When Rb2ZrClI3Br2 (space group Cm) is calculated with DFT-r2SCAN, the smallest first-neighbour distance of zirconium is 2.453 Å and the longest Zr–X distance (X = first-shell neighbor) is 2.900 Å. When BaZrAsPO8 (space group Cm) is calculated with DFT-r2SCAN, the smallest first-neighbour distance of zirconium is 2.035 Å and the longest Zr–X distance (X = first-shell neighbor) is 2.107 Å.